Simulation summary

| compound | system | theory | remark | log10 of the forward rate constant in s⁻¹ (200 °C) | log10 of the forward rate constant in s⁻¹ (300 °C) | log10 of the forward rate constant in s⁻¹ (400 °C) |
|---|---|---|---|---|---|---|
| H₂* dissociation to 2 H* on Ru(10-15) + 2.4 Me-amd/nm² | 1.69 nm² cell, Me-amd: N,N'-dimethylacetamidinate | harmonic transition-state theory on rev-vdW-DF2 | this method missed its lab check on clean surfaces' barriers; an adsorbed state may be short-lived; it may split as it lands | 10.2 | 10.7 | 11.0 |